When Hf2ZrCN2 [#164] (ε_[0001] = +3%, uniaxial) is calculated with PET-OMat-S (machine-learned potential), the energy relative to the unstrained cell is 10.87 meV/atom and the uniaxial stress, positive in tension is 9.785 GPa.
We ran DFT (PBEsol) on TiO2 [P3121] (-0.8% uniaxial strain along [1-100]) and found that its energy relative to the unstrained cell is 0.229 meV/atom and its uniaxial stress, positive in tension is -0.391 GPa.
We ran PET-MAD-S 1.6 (machine-learned potential) on the tantalum vanadium gallium germanide Ta3V3GaGe [#146] (biaxially strained by +1.5% in the (10-10) plane) and found that its energy relative to the unstrained cell is 5.300 meV/atom and its mean in-plane stress, positive in tension is 3.660 GPa.
We ran GFN1-xTB (tight binding) on the niobium tungsten molybdenum selenide NbW2MoSe8 [#25] (biaxially strained by +0.75% in the (010) plane) and found that its energy relative to the unstrained cell is 1.160 meV/atom and its mean in-plane stress, positive in tension is 1.198 GPa.
We ran PBE+D3(BJ) on In2SeS [#164] (biaxially strained by -3% in the (0001) plane) and found that its energy relative to the unstrained cell is 13.90 meV/atom and its mean in-plane stress, positive in tension is -2.768 GPa.
When Sn2GeSi7 [#44] (sheared by +3% between the [001] and [100] axes) is calculated with DFT-LDA, the energy relative to the unstrained cell is 3.772 meV/atom and the shear stress is 1.847 GPa.
When BiSbSeTe2 [#8] (ε_[100] = -1.6%, uniaxial) is calculated with PBE+D3(BJ), the energy relative to the unstrained cell is 0.831 meV/atom and the uniaxial stress, positive in tension is -0.544 GPa.
We ran PET-OMAD-S (machine-learned potential) on a sheet of MgPbO2 (-3% biaxial strain in its plane) and found that its energy relative to the unstrained cell is 21.36 meV/atom and its mean in-plane stress, positive in tension is -3.101 N/m.
We ran DFT (PBEsol) on Ga2CS [#156] (biaxially strained by +3.6% in the (10-10) plane) and found that its energy relative to the unstrained cell is 21.88 meV/atom and its mean in-plane stress, positive in tension is 5.636 GPa.
We ran MACE-MPA-0 (machine-learned potential) on the zirconium titanium nitride ZrTi2N3 [#71] (biaxially strained by -3% in the (001) plane) and found that its energy relative to the unstrained cell is 27.83 meV/atom and its mean in-plane stress, positive in tension is -14.71 GPa.
We ran PBE+D3(BJ) on LuNbP2I2 [#6] (biaxially strained by +1.5% in the (100) plane) and found that its energy relative to the unstrained cell is 3.322 meV/atom and its mean in-plane stress, positive in tension is 1.398 GPa.
When h-BN [#194] (ε_[1-100] = -1.5%, uniaxial) is calculated with rev-vdW-DF2, the energy relative to the unstrained cell is 5.411 meV/atom and the uniaxial stress, positive in tension is -12.78 GPa.
We ran DFT (PBEsol) on Ga3AlAs3Sb [#8] (ε_[001] = +1.6%, uniaxial) and found that its energy relative to the unstrained cell is 1.858 meV/atom and its uniaxial stress, positive in tension is 1.603 GPa.
We ran PET-OMat-S (machine-learned potential) on BaBiO2Cl [Cmcm] (+1% biaxial strain in the (001) plane) and found that its energy relative to the unstrained cell is 1.060 meV/atom and its mean in-plane stress, positive in tension is 0.707 GPa.
When HfCl4 [P2/c] (-1% uniaxial strain along [001]) is calculated with PET-MAD-S 1.6+D3(BJ) (machine-learned potential), the energy relative to the unstrained cell is 0.336 meV/atom and the uniaxial stress, positive in tension is -0.400 GPa.
We ran PET-OMAD-S (machine-learned potential) on the titanium nickel silicide TiNiSi2 [#123] (biaxially strained by -1.5% in the (110) plane) and found that its energy relative to the unstrained cell is 5.620 meV/atom and its mean in-plane stress, positive in tension is -4.948 GPa.
We ran PBE+D3(BJ) on the tungsten molybdenum selenide WMoSe4 [#59] (under uniaxial strain of -4.5% in the [001] direction, other dimensions fixed) and found that its energy relative to the unstrained cell is 26.79 meV/atom and its uniaxial stress, positive in tension is -10.15 GPa.
We ran TPSS on a sheet of gold bromide AuBr (uniaxial strain εyy = +1.5%, y in-plane and ⊥ shortest lattice vector) and found that its energy relative to the unstrained cell is 0.175 meV/atom and its uniaxial stress, positive in tension is 0.096 N/m.
When In2TeS [#69] (ε_[001] = +1.6%, uniaxial) is calculated with DFT (PBEsol), the energy relative to the unstrained cell is 0.553 meV/atom and the uniaxial stress, positive in tension is 0.534 GPa.
We ran SevenNet-l3i5 (machine-learned potential) on the scandium aluminum gallium oxide Sc2AlGaO6 [#146] (+2.4% equibiaxial strain in (0001), other strain components zero) and found that its energy relative to the unstrained cell is 17.34 meV/atom and its mean in-plane stress, positive in tension is 10.45 GPa.
When a sheet of lead oxide PbO (isotropic in-plane strain of -1%) is calculated with DFT (PBE), the energy relative to the unstrained cell is 1.771 meV/atom and the mean in-plane stress, positive in tension is -0.557 N/m.
When tiemannite (HgSe) (biaxially strained by +4.5% in the (001) plane) is calculated with DFT (PBE), the energy relative to the unstrained cell is 12.66 meV/atom and the mean in-plane stress, positive in tension is 1.448 GPa.
We ran PET-MAD-S 1.6 (machine-learned potential) on AgCuIn4 intermetallic [#97] (ε_[001] = +3%, uniaxial) and found that its energy relative to the unstrained cell is 2.899 meV/atom and its uniaxial stress, positive in tension is 1.469 GPa.
When the zinc cadmium telluride ZnCd3Te4 [#215] (ε_[110] = -1.2%, uniaxial) is calculated with bond-order (force field), the energy relative to the unstrained cell is 0.730 meV/atom and the uniaxial stress, positive in tension is -0.618 GPa.